First-principles data

r2SCAN+rVV10 gives the band of the bend of CH bonded to two C and Hf (mixed with the C-C stretch of CH bonded to two C and Hf; the 4th highest in wavenumber of 6 such; 2 modes per cell) at the reacting site after the step HfCp(NMe2)3 → Hf(C5H5)(NMe2)2* + NMe2* on Si(100)-p(2×2) (clean, buckled dimers) (cell area 1.2 nm²) (remark: the product may have lower forms) a band composition (share of the assigned motion) of 48 %.